First-principles data

Calculations on cubic TaKO₃ (Pm-3m) (shear strain of +2.4% between the [110] and [001] directions) with r²SCAN yield a lowest optical phonon at the zone centre (negative if imaginary) of -51.56 cm⁻¹.
Calculations on tetragonal Pd₅Fe₄ (I4/mmm) with EAM (force field) (remark: doubtful: the cell is unstable against strain in DFT) yield a bulk modulus of 180 GPa.
Calculations on CuRh2 (P-3m1) (on the lattice of IrRh2) with HSE yield a theoretical band gap of 0.00 eV.
Calculations on tetragonal ordered Ta₀.₅Nb₀.₅Mo (P4/mmm) with GGA-PBEsol yield a volume of 16.3 Å³ per atom.
Calculations on orthorhombic Ga₂SeTe₂ (Imm2) (+2% (001) biaxial strain) with r²SCAN yield a longest distance from Te to its first shell of neighbours of 2.688 Å and a strain normal to the (001) plane of -1.746 %.
Calculations on monoclinic GaSb₄As₅ (Cm) with GGA-PBEsol yield a volume of 31.7 Å³ per atom.
With GW (G0W0 from r2SCAN), we obtain for orthorhombic Al₂GaP₂N (Imm2) a theoretical smallest direct gap of 1.890 eV.
Calculations on triclinic Zn₄Cd₂Se₄STe (P1) with GGA-PBEsol yield a lowest optical phonon at the zone centre (negative if imaginary) of 43.18 cm⁻¹.
With r²SCAN, we obtain for scheelite WCaO₄ (+1.5% (001) biaxial strain) a static dielectric constant of 10.6. As measured, unstrained WCaO4 (I41/a) has a static permittivity of 10 (ceramic, microwave frequency, sintered 1150 C).
With PET-OMat-S+D3(BJ) (machine-learned potential), we obtain for triclinic Li₂NaH₃I₂ClBr₃ (P1) a bulk modulus of 11 GPa.
Calculations on tetragonal TiSiO₄ (I-4m2) with GGA-PBEsol yield a shear modulus (Hill average) of 95.48 GPa, a Young's modulus (Hill average) of 250.2 GPa, an elastic constant C11 of 396.4 GPa, an elastic constant C12 of 128.2 GPa and an elastic constant C13 of 155.7 GPa.
Calculations on rhombohedral Y₃Se₂SF₃ (R32) with GGA-PBEsol yield a theoretical band gap of 1.43 eV.
With LDA (VWN), we obtain for orthorhombic RhAlMo₂ (Cmmm) (constrained to the Mo₂IrRh lattice) a density of states within about 0.2 eV of the Fermi level of 0.802 states/eV per atom and a mean Fermi velocity of 3.579 10⁵ m/s.
With PBEsol+SOC, we obtain for Heusler MnCo2Si (Fm-3m) (+1% biaxial strain in the (001) plane) a density of states within about 0.2 eV of the Fermi level of 0.305 states/eV per atom, a largest spin moment on one atom of 2.956 μB and a largest orbital moment on one atom, in size of 0.027 μB. In the lab, unstrained MnCo2Si (L21, Fm-3m) shows an ordered moment of 3.6 μB (for Mn).
With r²SCAN, we obtain for monoclinic Sn₂BaCs₂Te₄ (C2/m) (remark: without LO-TO splitting) a highest zone-center phonon of 160 cm⁻¹.
With r²SCAN, we obtain for monoclinic ZnNaKO₂ (C2/c) a lowest optical phonon at the zone centre (negative if imaginary) of 53.54 cm⁻¹.